Computed values

Fe6AlSi5(001) surface (Immm), d_slab = 5.8 Å; LDA; net magnetic moment μ 0.26 μB per atom
Ba2SrMg (P4/mmm); LDA (remark: doubtful: it includes the strain energy of another functional's geometry); enthalpy of formation 0.01 eV/atom